Simulation summary

formula	space group	case	method	remark	result
bare WC(0001), ending in W	-	recoil ejection of C from the surface, kick along the outward normal to the C atom, which has 6 C-W bonds to the surface and lies 1.35 Å below the highest atom, 0.88 nm² cell at 0 K, one trajectory after a recoil of 12.58 eV	r2SCAN molecular dynamics	-	normal translational energy E$_{n}$ of C at time 3.9 fs 10.16 eV; normal translational energy E$_{n}$ of C at time 8.64 fs 5.74 eV; normal translational energy E$_{n}$ of C at time 13.6 fs 5.19 eV; normal translational energy E$_{n}$ of C at time 18.96 fs 8.10 eV; normal translational energy E$_{n}$ of C at time 22.82 fs 8.37 eV; normal translational energy E$_{n}$ of C at time 27.75 fs 6.04 eV
cubic scandium sesquioxide	Ia-3	Cr$_\text{Sc}$ center, Wyckoff 8a site, 6-fold coordinated by O, mean neighbour distance 2.12 Å	HSE	this method missed its lab check on levels	emission FWHM at 300 K for electron capture in charge state +1 0.71 eV
wurtzite Al$_{0.67}$Sc$_{0.33}$N with Si on 8.33% of the cation sites and C on 8.33% of the anion sites	-	zero pressure, one Al$_{28}$Sc$_{16}$Si$_{4}$C$_{4}$N$_{44}$ SQS, single-domain state	r2SCAN+rVV10	this method missed its lab check	piezoelectric coefficient d$_{33}$ 23.2 pm/V; piezoelectric coefficient d$_{31}$ -8.1 pm/V; piezoelectric coefficient d$_{15}$ -2.0 pm/V; piezoelectric strain coefficient d33,f of a laterally clamped film, along c 13.10 pm/V
the gas-phase reaction CH3C(CH2)OH → CH2CCH2 + H2O	-	-	ωB97M(2)//PBE0-D3(BJ)	the same calculation in ωB97M-V missed its lab check on main-group barriers	ΔH‡ at 298 K for one step 334.7 kJ/mol
amorphous Si3N4 with 4.3 NH2 and 4.3 NH per nm²	-	reaction N-H* + MoO2Cl2 → N-MoO2Cl* + HCl at a full inhibitor layer of benzoic acid (bound by PhCOOH + NH2* → C7H5O2* + NH3; 4.3 per nm²), 1.16 nm² cell, gas at 10 Pa	transition-state theory on HSE06-D3(BJ)//r2SCAN+rVV10	not checked against measurements; an unconfirmed saddle; its edge-sharing tetrahedra may be unusually reactive; one patch of a glass that a learned potential made; the slab has a lower form; with estimated vibrations	Arrhenius activation energy for reaction from the adsorbed state (400 °C) 2.38 eV; log10 of the rate constant from the adsorbed state in s⁻¹ at 400 °C -5.5; log10 of the reactive sticking coefficient at 400 °C -19.2
wurtzite ZnO doped with 58.3% Mg on the cation sites	-	fully relaxed, one Mg$_{28}$Zn$_{20}$O$_{48}$ SQS, uniform switching through the layered hexagonal (P6_3/mmc) structure	GGA-PBEsol	the same calculation in r2SCAN+rVV10 missed its lab check; real films switch at far lower fields	intrinsic E$_{c}$ from the steepest slope of the path (forward) 8.1 MV/cm; intrinsic coercive field from the maximum slope of the switching path, backward 8.2 MV/cm
clean monoclinic HfO$_{2}$(001)	-	ordered monolayer of the amine C8H19N (R-NH2 → RNH2*, R = octyl)	rev-vdW-DF2	this kind of calculation missed its lab check; at one density or more, includes a rearrangement of the surface	optimal packing density in terms of energy per molecule, comparing 2.53 and 3.79 2.53 molecules/nm²
AlN(0001) with 3/4 ML NH$_{2}$ and 1/4 ML NH$_{3}$ on the top-layer Al atoms	-	reaction N-H* + Mo(MeCp)(CO)2(NO) → N-Mo(CO)2(NO)* + MeCpH (Mo(MeCp)(CO)2(NO) = dicarbonyl(methylcyclopentadienyl)(nitrosyl)molybdenum), 1.00 nm² supercell	r2SCAN+rVV10	not checked against measurements; the polar slab has an unscreened field	overall reaction energy, separated reactants to separated products 0.24 eV; net reaction energy with reactants and products at infinite separation and the surface annealed -0.04 eV
Cl-for-Mo substitution at the (114)[1-10] symmetric tilt grain boundary in MoSi$_{2}$ with the C11b structure	-	replacing Mo at the most compressed boundary site, coverage of one solute atom per 0.81 nm²	r²SCAN	not checked against measurements; the solute relaxes over 1 Å off that site	segregation energy from substitutional solution in the MoSi$_{2}$ bulk (negative when the solute is bound) -0.72 eV
amorphous InGaZnO4 (cooled at 270 K/ps)	-	O atom (bonded to 2 In, 1 Ga and 1 Zn; 2.96 Å from the defect) at interstitial H (charge -1; as H on metal; nearest metals Zn at 1.7 Å, In at 1.8 Å, Zn at 2.9 Å, Ga at 3.2 Å and In at 3.4 Å)	LAK on r2SCAN geometries	such values missed their lab check; a learned potential made the glass; usually not the lowest form at this charge; includes a lasting rearrangement of the glass	oxygen-17 quadrupolar coupling C_Q 1.23 MHz
gas-phase dissociative ionization e⁻ + Hdmap → dmap + H⁺ + 2 e⁻	-	parent molecule: 1-dimethylamino-2-propanol, dmap: 1-dimethylamino-2-propoxyl radical	PBE0-D3(BJ)//ωB97X-D3(BJ)	-	0 K thermochemical threshold energy 17.84 eV
indium monoarsenide	F-43m	slip by 1/6[11-2] on the (111) plane, glide set, 3% compressive strain normal to the slip plane, including the work done against the constant normal stress	r²SCAN	not checked against measurements	unstable stacking fault energy γ$_{usf}$ with relaxation only normal to the slip plane 1151 mJ/m²; position of the unstable stacking fault as a fraction of the slip vector (normal relaxation only) 0.5; theoretical shear strength from the maximum slope of the γ-surface slip path, with relaxation only perpendicular to the slip plane 14.95 GPa; generalised stacking fault energy at complete slip, with relaxation restricted to the normal direction 42.0 mJ/m²
beryllium–platinum neutral-atom pair in isolation	-	lowest-lying state found, classical elastic scattering, repulsive part of the interaction, vs. relative kinetic energy	scalar-relativistic Hartree-Fock	not checked against measurements	elastic momentum-transfer cross section Q$_{m}$ at 100 eV 2.44 Å²; elastic momentum-transfer cross section Q$_{m}$ at 300 eV 1.38 Å²; elastic momentum-transfer cross section Q$_{m}$ at 1000 eV 0.645 Å²; elastic momentum-transfer cross section Q$_{m}$ at 3000 eV 0.286 Å²
HfO2/SiO2 on Si(001)	-	Si atom (bonded to 4 O at 1.60 to 1.64 Å; 4.5 Å from the defect's centre; 1.8 Å into the amorphous SiO2 from the SiO2/HfO2 interface nearest the channel's upper face) at interstitial H (charge +1; 1.3 Å into the amorphous SiO2 from the Si/SiO2 interface at the channel's upper face) in a stack	HSE	one small model of the interface	ground-state intrinsic atomic orbital (IAO) charge on the silicon atom 1.79 e
amorphous indium gallium zinc oxide (In:Ga:Zn = 10:1:1 in atomic ratio) with interstitial hydrogen	-	177-atom model no. 5, E$_{F}$ = E$_{CBM}$, chemical potential from ½H$_{2}$	HSE	a learned potential made the glass; not checked against measurements; includes a lasting rearrangement of the glass	lowest formation energy over all sites for a hydroxyl next to two trapped electrons at charge -1 0.30 eV
elemental silicon	-	Tc$_\text{Si}$ center, charge +1, spin 1, about Td symmetry, nucleus: Si with 4 Si at 2.35 to 2.37 Å, 3.89 Å from the atom with the most spin, mean of 12 alike	r2SCAN on HSE06 geometries	not fully relaxed; the isotropic part lacks core polarization	isotropic HFCC of ²⁹Si -11.6 MHz; axial component b of the ²⁹Si hyperfine tensor (A∥ = a + 2b) -1.62 MHz
gaseous Mo(iPrCp)2H	-	name: hydridobis(isopropylcyclopentadienyl)molybdenum	ωB97M-V//ωB97X-D3(BJ)	not checked against measurements	IP_vert 5.92 eV; E(neutral) − E(anion) with both at the neutral equilibrium geometry 0.52 eV; adiabatic EA 0.69 eV; vertical detachment energy (VDE) of the anion 0.76 eV
bare Cu(111)	-	reaction [C4H9S]* + HfI4 → I* + [C4H9S]HfI3 at a full inhibitor layer of butanethiol (bound by BuSH → C4H9S* + ½ H2; 6.1 per nm²), 1.48 nm² cell, gas at 10 Pa	transition-state theory on optB88-vdW//r2SCAN+rVV10	not checked against measurements; a higher saddle may lie on the way; a surface atom is drawn up, over an unknown barrier; an inhibitor lifts off the surface, over an unknown barrier; from a constrained structure, not a true saddle; includes a rearrangement of the surface; the top may be a constrained point on the way into the layer; with estimated vibrations	log₁₀ of the net reaction rate per surface site (s⁻¹) at 150 °C, side reactions ignored -18.2; log₁₀ of the net reaction rate per surface site (s⁻¹) at 250 °C, side reactions ignored -15.0; log₁₀ of the net reaction rate per surface site (s⁻¹) at 350 °C, side reactions ignored -12.8
gas-phase EI fragmentation pathway GeHF + e⁻ → GeH + F⁺ + 2e⁻	-	-	B2GP-PLYP-D3(BJ)//ωB97X-D3(BJ)	not checked against measurements	0 K thermochemical threshold energy 22.64 eV
amorphous SiO$_{2}$ capped with amorphous Al$_{2}$O$_{3}$	-	Si atom (bonded to 3 O at 1.57 to 1.63 Å and 1 F at 1.63 Å; bonded to the added F; 0.1 Å into the amorphous Al2O3 from the interface) at an O vacancy with added F (charge +1; 0.3 Å into the amorphous Al2O3 from the interface) in a stack	r2SCAN ΔSCF on HSE06 geometries	atoms' shifts narrowly missed their lab check; one small model of the interface; includes a wider rearrangement of the stack; the frozen core made Si's shifts 12% too large in test molecules	Si 2p core-level shift relative to the same atom in the defect-free structure 2.06 eV
Heusler ScCu$_{2}$In	-	-	HSE	not checked against measurements	Sharvin conductance per unit area through the (001) plane 0.482 ×10¹⁵ S/m²; Sharvin conductance per unit area through the (110) plane 0.495 ×10¹⁵ S/m²; Sharvin conductance per unit area through the (111) plane 0.528 ×10¹⁵ S/m²; ballistic conductance per area, mean over all planes 0.504 ×10¹⁵ S/m²
vacuum-separated Hf$_{0.5}$Zr$_{0.5}$O$_{2}$ (101) slab containing 6 cation planes and constructed from the non-centrosymmetric orthorhombic structure (space group Pca2_1)	-	c-axis polarization, alternating hafnium and zirconium planes, uncovered surfaces	r2SCAN+rVV10	not checked against measurements	relative polar displacement (film center/bulk, along P$_{bulk}$) 46 %; abs. IP polar displacement, cations vs. anions, film center 0.142 Å; cation off-centring towards the positive face, measured relative to the anions at the film centre 0.049 Å
dissociative electron capture by gaseous TeCl$_{4}$ to give TeCl$_{3}$⁻ and atomic chlorine	-	-	PBE0-D3(BJ)//ωB97X-D3(BJ)	not checked against measurements	0 K thermochemical threshold energy -1.16 eV
amorphous In-Zn-O with In:Zn = 1:1	-	O atom (bonded to 3 In and 1 Zn; 3.53 Å from the defect) at an O vacancy (charge 0; the missing O was bonded to 4 In; nearest metals In at 1.7 Å, In at 2.2 Å, In at 2.3 Å, In at 2.6 Å and Zn at 3.1 Å)	r²SCAN	such values missed their lab check; a learned potential made the glass; includes a lasting rearrangement of the glass	oxygen-17 quadrupolar coupling C_Q -2.22 MHz; quadrupole asymmetry parameter η 0.09